Calculated properties

Crystal & Space group & Case & Method & Calculated band gap [eV] \\
\hline
rhombohedral Ba$_{2}$AuO$_{2}$Br & R-3m & - & r2SCAN meta-GGA & 2.6 \\
Mg-Pd-Sn compound Mg$_{2}$PdSn$_{2}$ & - & (101) slab, thickness ≈ 9 Å, indices referred to the ordered cell, In substituted for the outermost Mg & HSE06 hybrid DFT & 0.0 \\
NbW & - & (111) film, about 7 Å thick, with Ta for the outermost Nb & DFT-LDA & 0.0 \\
tetragonal Hf$_{2}$ZrPd$_{4}$As$_{4}$ (hafnium zirconium palladium arsenide) & I-42m & - & HSE06 hybrid DFT & 0.7 \\
rhombohedral TaBSe & R-3m & freestanding sheet, layer count 2 & r2SCAN+D3(BJ) & 0.0 \\
monoclinic ZrSn$_{2}$S$_{4}$Se$_{2}$ & C2/m & freestanding sheet, layer count 2 & BEEF-vdW & 0.8 \\
Cu2Al & I41/amd & - & r2SCAN+D3(BJ)-ATM & 0.0 \\
Y3Pt2Si3 & Cmcm & (110) surface, 7.8 Å film & GGA-PBEsol & 0.0 \\